Compound & System & Theory & Remark & Zn 2p3/2 binding energy shift relative to the substrate peak [eV] \\
\hline
amorphous InGaZnO4 with 6.9 OH per nm² & surface Zn atom (bonded to 4 O; 2.6 Å below the adsorbate-free surface's top heavy atom) beside intact adsorbed pyridine, coverage 0.86 per nm² & HSE06 ΔSCF on r2SCAN+rVV10 geometries & its lab check passed, but had no case like this; one small patch, and a learned potential made the glass; the surface is metastable, as it has a lower form; a bond of the surface opens & -0.10 \\